Computed values

formula & case & functional & d_H-Cu (new bond, product state) [Å] \\
\hline
Cu$_2$O(100) with 5.6 bridging OH/nm² (model of native copper oxide) & reaction C6H6N* + H2 → aniline + H* at a full inhibitor layer of aniline (bound by aniline + OH* → C6H6N* + H2O; 4.2 per nm²), 1.43 nm² cell & r²SCAN+rVV10 & 1.57 \\